With r²SCAN, we obtain for the point defect P<sub>Si</sub> in sinoite (Si<sub>2</sub>N<sub>2</sub>O) (charge -1, C1 symmetry, atom: the defect's P, with 1 O and 2 N as neighbours) a single-atom spring constant k<sub>max</sub> along the stiffest direction with all other atoms clamped of 40.3 eV/Å², a self-force constant along the middle principal axis with the rest of the lattice frozen of 20.8 eV/Å² and an on-site force constant along the softest direction (all other atoms fixed) of 19.4 eV/Å².
Calculations on the N<sub>O</sub>–Al<sub>La</sub> complex in hexagonal La<sub>2</sub>O<sub>3</sub> (charge -1, at a 4-fold site of O, C1 but nearly Cs symmetry, atom: the defect's Al, with 3 O, 1 N and 1 La as neighbours) with r²SCAN yield a single-atom spring constant k<sub>max</sub> along the stiffest direction with all other atoms clamped of 23.8 eV/Å², a self-force constant along the middle principal axis with the rest of the lattice frozen of 22.0 eV/Å² and an on-site force constant along the softest direction (all other atoms fixed) of 18.0 eV/Å².
Calculations on the V<sub>O</sub>–Si<sub>Hf</sub> complex in zircon-type HfSiO<sub>4</sub> (charge -1, C1 symmetry, atom: the defect's Si, with 3 O as neighbours) with r²SCAN yield a single-atom spring constant k<sub>max</sub> along the stiffest direction with all other atoms clamped of 21.4 eV/Å², a self-force constant along the middle principal axis with the rest of the lattice frozen of 18.5 eV/Å² and an on-site force constant along the softest direction (all other atoms fixed) of 13.5 eV/Å².
Calculations on the O<sub>Se</sub>–N<sub>Se</sub> complex in 2H-WSe<sub>2</sub> (2H polytype, at the measured lattice, charge -1, C3v symmetry, atom: the defect's O, with 3 W and 1 N as neighbours) with r²SCAN yield a single-atom spring constant k<sub>max</sub> along the stiffest direction with all other atoms clamped of 20.6 eV/Å², a self-force constant along the middle principal axis with the rest of the lattice frozen of 10.9 eV/Å² and an on-site force constant along the softest direction (all other atoms fixed) of 10.8 eV/Å².
With r²SCAN, we obtain for the P<sub>Si</sub>–Mg<sub>Si</sub> complex in 4H-SiC [P6<sub>3</sub>mc] (4H polytype, charge -1, C1 symmetry, atom: the defect's P, with 4 C as neighbours) a single-atom spring constant k<sub>max</sub> along the stiffest direction with all other atoms clamped of 36.1 eV/Å², a self-force constant along the middle principal axis with the rest of the lattice frozen of 28.8 eV/Å² and an on-site force constant along the softest direction (all other atoms fixed) of 28.2 eV/Å².
With r²SCAN, we obtain for the Ta<sub>Hf</sub>–C<sub>O</sub> complex in ordered Hf<sub>0.5</sub>Zr<sub>0.5</sub>O<sub>2</sub> [Pc] (polar orthorhombic phase, Hf and Zr in alternate (001) planes, charge -3, at a 4-fold site of O, C1 symmetry, atom: the defect's C, with 1 Ta, 2 Zr, 1 Hf and 1 O as neighbours) a single-atom spring constant k<sub>max</sub> along the stiffest direction with all other atoms clamped of 28.9 eV/Å², a self-force constant along the middle principal axis with the rest of the lattice frozen of 19.8 eV/Å² and an on-site force constant along the softest direction (all other atoms fixed) of 17.4 eV/Å².
With r²SCAN, we obtain for the Ga<sub>Zr</sub>–C<sub>O</sub> complex in baddeleyite (ZrO<sub>2</sub>) (charge +1, at a 3-fold site of O, C1 symmetry, atom: the defect's C, with 2 O, 1 Ga and 1 Zr as neighbours) (remark: the structure may be metastable in r2SCAN) a single-atom spring constant k<sub>max</sub> along the stiffest direction with all other atoms clamped of 35.9 eV/Å², a self-force constant along the middle principal axis with the rest of the lattice frozen of 22.8 eV/Å² and an on-site force constant along the softest direction (all other atoms fixed) of 14.4 eV/Å².
With r²SCAN, we obtain for the Li<sub>Mg</sub>–B<sub>Mg</sub> complex in MgO [Fm-3m] (charge 0, Cs symmetry, atom: the defect's Li, with 6 O and 1 B as neighbours) a single-atom spring constant k<sub>max</sub> along the stiffest direction with all other atoms clamped of 5.44 eV/Å², a self-force constant along the middle principal axis with the rest of the lattice frozen of 4.74 eV/Å² and an on-site force constant along the softest direction (all other atoms fixed) of 2.93 eV/Å².